Simulation summary

| Crystal | Space group | System | Functional | Remark | Result |
|---|---|---|---|---|---|
| Y8AuGe5 | I-4, No. 82 | Ga_Ge defect (site 1 of 2), site fraction 1/10 | r²SCAN+SOC | - | DOS near EF (about ±0.4 eV) 0.519 states/eV per atom |
| Cd2GeSiP4 | I-4, No. 82 | Hg_Cd defect (site 2 of 2), site fraction 1/10 | r²SCAN | - | ΔE_sub 0.66 eV |
| Cu4Ga3FeS8 | C2, No. 5 | - | MACE-MPA-0 (machine-learned potential) | - | bulk modulus K 73 GPa |
| RuIrPd | P3m1, No. 156 | - | SCAN+rVV10 | - | calculated Eg 0.00 eV |
| Ba4MgIn | P4/mmm, No. 123 | V_Ba⁰ defect (4-fold site), 24-atom cell, chemical potentials of the pure elements | PBEsol | - | ΔEf 1.42 eV |
| infinite-layer CaCuO2 | - | O_i⁰ defect, 32-atom simulation cell | r²SCAN | - | DOS near EF (about ±0.4 eV) 0.195 states/eV per atom |
| Pt6Ni5P(0 0 1) | Immm, No. 71 | 11.5 Å thick | HSE12s | doubtful: it includes the strain energy of another functional's geometry | specific surface energy 1.51 J m⁻² |
| CdBr2 | P63mc | sheet, 1 layer | r²SCAN+D3(BJ) | - | CBM effective mass 0.38 m0 |
| RuPtNi3Al5 | P4mm | (110) surface, 8.4 Å film | PBEsol | - | specific surface energy 1.79 J m⁻² |
| Zr4CN3 | P-3m1, No. 164 | - | PBEsol | - | lowest zone-center optical phonon frequency (negative if imaginary) 114.9 1/cm |
| NbCo | Pnma, No. 62 | - | r²SCAN+rVV10 | - | atomic volume 14.0 Å³/atom |
| Mg4Sc3Ag(1 1 0) | P4/mmm, No. 123 | 12.3 Å thick | r²SCAN | - | calculated Eg 0.00 eV |